When BaTiO3 (Amm2) (+5.4% shear strain between [001] and [010]) is calculated with TASK (remark: doubtful), the effective mass of electrons is 0.78 m₀. Measurements on BaTiO3 (P4mm) find an electron mass of 6.5 m_e (n-type). When LiNCO (R3m) is calculated with PBEsol, the effective mass of electrons is 0.69 m₀. When monoclinic C2H8N4O3 (No. 14) (P = 1.5 GPa) is calculated with HSE06+D3(BJ), the effective mass of electrons is 2.97 m₀. We ran r²SCAN on monoclinic ordered In0.25Al0.75P0.5Sb0.25As0.25 (No. 8) (+2% (100) biaxial strain) and found that its effective mass of electrons is 0.16 m₀. When trigonal Ti3S5Te (No. 157) (fixed Hf3S5Te cell) is calculated with r2SCAN+D3(BJ) (remark: doubtful), the effective mass of electrons is 1.34 m₀. We ran r2SCAN+D3(BJ) on C5H4N2O3Te2 (P-1) (remark: doubtful) and found that its effective mass of electrons is 2.19 m₀. When β-BaHfP2O8 is calculated with LMBJ, the effective mass of electrons is 0.91 m₀. When cubic Ca6HfS8 (No. 225) is calculated with WC, the effective mass of electrons is 0.52 m₀.